{"formula": "triclinic cobalt nickel platinum selenide Co3NiPt4Se16", "sg": "P1, no. 1", "xc": "HSE06", "remark": "doubtful: it includes the strain energy of another functional's geometry", "energy of mixing from CoPtSe4 and NiPtSe4 in the P1 structure [meV/atom]": -10.09}